Computed values

Sc₂RuPt [P4/mmm, no. 123], +1% (100) biaxial strain by PET-OMAD-S (machine-learned potential) => energy relative to the unstrained cell 2.495 meV/atom, mean in-plane stress, positive in tension 2.395 GPa
MgScNO [P4/mmm], -2.4% uniaxial strain along [001] by r2SCAN => energy relative to the unstrained cell 6.793 meV/atom, uniaxial stress, positive in tension -8.666 GPa